Calculated properties

We ran RPBE on the (001) surface of Co3Ga4 [I-4m2] (remark: on the first side of (001), nearest to Ga, at a higher saddle than the lowest, with the bond at 0.86 Å) and found that its transition-state energy for splitting H2 in RPBE is 0.36 eV.